DFT results

Crystal	Space group	Theory	States at the Fermi level [per eV per atom]
Li6CuF12	R-3	r²SCAN	0.59
Sc2ZrRh	P4/mmm	r²SCAN	0.85
YZrAu4Zn2 intermetallic	#123	r²SCAN	0.48
Pd4CuGa intermetallic	#65	r²SCAN	0.33